DFT results

PET-OMat-S (machine-learned potential) run on PdNiGaAl in P4mm, (110) surface, 6.2 Å film finished: E_surf = 1.1 J/m^2
PET-OMAD-S (machine-learned potential) run on Tc in Fm-3m, (001) surface, 3.9 Å film finished: E_surf = 3.1 J/m^2
PET-MAD-S 1.6+D3(BJ) (machine-learned potential) run on Ga2InAs3(100) surface in Imm2, 8.1 Å film finished: E_surf = 0.7 J/m^2
DFT-PBE run on RhO2(001) surface in P42/mnm, 7.8 Å film finished: E_surf = 2.0 J/m^2
PET-OMAD-S (machine-learned potential) run on PdTeSe(11-20) surface in P3m1, 9.8 Å film finished: E_surf = 0.8 J/m^2
PW91 run on MgO in Fm-3m, (001) surface, 8.5 Å film (remark: doubtful: it includes the strain energy of another functional's geometry) finished: E_surf = 0.9 J/m^2 [observed: surface energy 1.2 J/m² ((001) face, extrapolated to 0 K)]
PET-OMat-S (machine-learned potential) run on hcp Rh in P63/mmc, (10-11) surface, 8.2 Å film finished: E_surf = 2.1 J/m^2
PET-MAD-S 1.6 (machine-learned potential) run on Hf6C5(110) surface in C2/m, 4.7 Å film finished: E_surf = 3.0 J/m^2
PET-MAD-S 1.6 (machine-learned potential) run on In2AlGa3N6(10-10) surface in P31m, 4.9 Å film finished: E_surf = 1.7 J/m^2
DFT-PBE run on PNbS4(100) surface in I-4, 8.4 Å film (remark: doubtful: it includes the strain energy of another functional's geometry) finished: E_surf = 0.2 J/m^2
DFT-PBEsol run on ordered Ta0.5Nb0.5As0.5P0.5(100) surface in Imm2, 6.7 Å film finished: E_surf = 2.6 J/m^2
DFT (r2SCAN) run on ordered In0.8Al0.2As0.4Sb0.6(11-20) surface in R3m, 6.8 Å film finished: E_surf = 0.5 J/m^2
DFT-PBE run on delta-Ni2Al3(10-10) surface in P-3m1, 3.5 Å film finished: E_surf = 2.1 J/m^2
revPBE run on cristobalite SiO2(001) surface in P41212, 8.9 Å film (remark: doubtful: it includes the strain energy of another functional's geometry) finished: E_surf = 1.9 J/m^2 [observed: SiO2 (phase not stated): mean surface energy 0.2577 J/m² (powder, filler surface in air, sum of dispersion and polar components, gravimetric wetting measurement)]
Stillinger-Weber (force field) run on HgCd2S2Se(11-20) surface in P3m1, 8.5 Å film finished: E_surf = 0.8 J/m^2
DFT-PBE run on Al2Ga(001) surface in I4/mmm, 5.9 Å film finished: E_surf = 1.0 J/m^2